Computed values

Q: What does DFT (PBE) give for NC–Si–NH–Si(NH)(O)–F dimers at −0.4% strain?
A: The ΔE(strain + steric) is 1.18 eV per dimer and the ionization potential is 5.86 eV.